Ba4AsTe2Br in I4/mmm, neutral Br vacancy; r2SCAN+rVV10; net moment change per monovacancy (ΔM_vac) 1 μB
wolframite-type magnesium tungstate in P2/c, no. 13, neutral O vacancy defect; r2SCAN+U; net moment change per monovacancy (ΔM_vac) 0.00 μB
TlMgAs in P21/m, no. 11, neutral Mg vacancy defect; r2SCAN; net moment change per monovacancy (ΔM_vac) 0.00 μB
Ru4Ag3SrO12 in C2/m, no. 12, neutral O vacancy defect; r2SCAN; net moment change per monovacancy (ΔM_vac) -2.79 μB
ZnCd6Hg2Te3Se6 in Imm2, no. 44, neutral Cd vacancy defect; r2SCAN+rVV10; net moment change per monovacancy (ΔM_vac) 0.00 μB
Cd3MgCa8As4Te6 in Pm, no. 6, neutral As vacancy defect; r2SCAN+rVV10; net moment change per monovacancy (ΔM_vac) 0.00 μB
MoCa2TeO8 in P2, no. 3, neutral O vacancy defect; r2SCAN; net moment change per monovacancy (ΔM_vac) 0.00 μB
CmHf6N9 in R-3, no. 148, neutral N vacancy defect; r2SCAN; net moment change per monovacancy (ΔM_vac) 0.06 μB
TaRuO5 in Cc, no. 9, neutral O vacancy defect; r2SCAN; net moment change per monovacancy (ΔM_vac) 2 μB
Bi2Te3 in P-3m1, neutral Bi vacancy; r2SCAN+rVV10; net moment change per monovacancy (ΔM_vac) 1.7 μB
Ba8Si2Te7 in P2/c, no. 13, neutral Te vacancy defect; r2SCAN+rVV10; net moment change per monovacancy (ΔM_vac) 0.99 μB
MnU4N8 in P-1, neutral N vacancy; r2SCAN; net moment change per monovacancy (ΔM_vac) 3 μB
Al2FeLi3O6 in C2/m, no. 12, neutral O vacancy defect; r2SCAN+U; net moment change per monovacancy (ΔM_vac) 2 μB
L12 Pt3Pb in Pm-3m, neutral Pt vacancy; r2SCAN; net moment change per monovacancy (ΔM_vac) 0.00 μB
Ir2ScY in Fm-3m, no. 225, neutral Y vacancy defect; r2SCAN; net moment change per monovacancy (ΔM_vac) 0.00 μB
lead metaborate (PbB2O4) in P21/c, no. 14, neutral O vacancy defect; r2SCAN; net moment change per monovacancy (ΔM_vac) 0.00 μB
RuBa2O3 in Immm, no. 71, neutral O vacancy defect; r2SCAN; net moment change per monovacancy (ΔM_vac) 0.00 μB
V4Mg2KSi8O24 in P2/m, no. 10, neutral O vacancy defect; r2SCAN; net moment change per monovacancy (ΔM_vac) 1.56 μB
AgWO3 in Pm-3m, neutral O vacancy; r2SCAN; net moment change per monovacancy (ΔM_vac) 0.00 μB
Al2Be3PbO7 in P63mc, no. 186, neutral O vacancy defect; r2SCAN; net moment change per monovacancy (ΔM_vac) 0.00 μB
pyrochlore Pd2Gd2O7, neutral O vacancy defect; r2SCAN; net moment change per monovacancy (ΔM_vac) 0.00 μB
InBAs2 in I-42d, no. 122, neutral In vacancy defect; r2SCAN+rVV10; net moment change per monovacancy (ΔM_vac) 0.00 μB
Ru4Cr4La7SrO24 in Pm, no. 6, neutral O vacancy defect; r2SCAN; net moment change per monovacancy (ΔM_vac) 0.00 μB
ordered In0.5Ga0.5As in P-42c, no. 112, neutral In vacancy defect; r2SCAN+rVV10 (remark: unsure); net moment change per monovacancy (ΔM_vac) 0.00 μB
Cd2Ba7Te8 in R-3m, no. 166, neutral Cd vacancy defect; r2SCAN+rVV10; net moment change per monovacancy (ΔM_vac) 0.00 μB
W3VNi2Cu2O16 in P2, no. 3, neutral O vacancy defect; r2SCAN; net moment change per monovacancy (ΔM_vac) 0.92 μB
In2Cu2Tl3Li3S10 in C2, no. 5, neutral Cu vacancy defect; r2SCAN; net moment change per monovacancy (ΔM_vac) 0.00 μB
PtLi in R-3m, no. 166, neutral Li vacancy defect; r2SCAN; net moment change per monovacancy (ΔM_vac) 0.00 μB
Sn2Ca3Te4 in R-3m, no. 166, neutral Ca vacancy defect; r2SCAN; net moment change per monovacancy (ΔM_vac) 0.00 μB
AlInCu2Se3S in P1, no. 1, neutral Cu vacancy defect; r2SCAN; net moment change per monovacancy (ΔM_vac) 0.00 μB
Ni4NaK3Si4O14 in P312, no. 149, neutral O vacancy defect; r2SCAN+U; net moment change per monovacancy (ΔM_vac) 0.00 μB
TiMnSr2O6 in P4/mbm, no. 127, neutral O vacancy defect; r2SCAN; net moment change per monovacancy (ΔM_vac) 0.00 μB